1. Fe-Co-Ni compound FeCo3Ni2 (#38): DFT-PBEsol density of states N(E) averaged over approximately E_F ± 0.2 eV 1.036 states/eV per atom, spin polarization near the Fermi level -60.67 %, largest atomic spin magnetic moment 2.388 Bohr magnetons
2. sodium palladium nickel hydride Na2PdNiH6 (#164): DFT-PBEsol density of states N(E) averaged over approximately E_F ± 0.2 eV 0.133 states/eV per atom, Voigt–Reuss–Hill shear modulus 17.39 GPa, E_VRH 45.19 GPa, C11 48.19 GPa, C12 19.54 GPa, C13 6.08 GPa
3. Ba-Ir compound BaIr (#166): SCAN density of states N(E) averaged over approximately E_F ± 0.2 eV 1.288 states/eV per atom, mean Fermi velocity ⟨v_F⟩ 2.790 10⁵ m/s
4. Au2SnSb (P4/mmm), +1.6% uniaxial strain along [110], other dimensions held: DFT (LDA) density of states N(E) averaged over approximately E_F ± 0.2 eV 0.455 states/eV per atom, mean Fermi velocity ⟨v_F⟩ 11.13 10⁵ m/s
5. Ag7Ge (Fm-3m), -0.5% biaxial strain in the (001) plane: DFT-r2SCAN density of states N(E) averaged over approximately E_F ± 0.2 eV 0.262 states/eV per atom, strain energy E_s 0.240 meV per atom, average in-plane normal stress (+ tensile, − compressive) -0.407 GPa
6. TiSnS2Se2 (#8), uniaxial strain ε = -0.8% along [010]: DFT-r2SCAN density of states N(E) averaged over approximately E_F ± 0.2 eV 0.189 states/eV per atom
7. iron aluminum germanide Fe6AlGe2 (#189): DFT-HSE06 (remark: doubtful: it relaxed to a cell whose proportions differ from the given one's by over 8%) density of states N(E) averaged over approximately E_F ± 0.2 eV 0.289 states/eV per atom, spin polarization near the Fermi level -26.12 %, largest atomic spin magnetic moment 3.013 Bohr magnetons
8. Pt5PbP (P4/mmm), +2.4% biaxial strain in the (110) plane, other dimensions held: DFT-PBEsol density of states N(E) averaged over approximately E_F ± 0.2 eV 0.372 states/eV per atom, strain energy E_s 25.02 meV per atom, average in-plane normal stress (+ tensile, − compressive) 9.614 GPa